{"formula": "SnGeSSe3", "sg": "Cm", "case": "sheet, 1 layer", "xc": "vdW-DF2", "remark": "doubtful: it includes the strain energy of another functional's geometry", "formation energy [eV/atom]": 0.0}